Calculations on Ti₃Ga₇ (space group C2/m, #12) with r2SCAN meta-GGA yield an interband contribution to ε2 at 0.5 eV of 40, an interband contribution to ε2 at 0.75 eV of 45, an interband contribution to ε2 at 1 eV of 36, an interband contribution to ε2 at 1.25 eV of 30, an interband contribution to ε2 at 1.5 eV of 28 and an interband contribution to ε2 at 2 eV of 25.
With r2SCAN meta-GGA, we obtain for Ca4NiGa3 (space group Pmm2) an interband contribution to ε2 at 3 eV of 7.0 and an interband contribution to ε2 at 5 eV of 4.6.
With r2SCAN meta-GGA, we obtain for Ti₃Ta₂NbC₆ (space group C2/m, #12) an interband contribution to ε2 at 0.5 eV of 21, an interband contribution to ε2 at 0.75 eV of 9.5, an interband contribution to ε2 at 1 eV of 7.2, an interband contribution to ε2 at 1.25 eV of 7.0, an interband contribution to ε2 at 1.5 eV of 7.5 and an interband contribution to ε2 at 2 eV of 7.1.
Calculations on Ta3Ge2 (space group P4/mbm) with r2SCAN meta-GGA yield an interband contribution to ε2 at 0.5 eV of 66, an interband contribution to ε2 at 0.75 eV of 43, an interband contribution to ε2 at 1 eV of 41, an interband contribution to ε2 at 1.25 eV of 33, an interband contribution to ε2 at 1.5 eV of 29 and an interband contribution to ε2 at 2 eV of 24.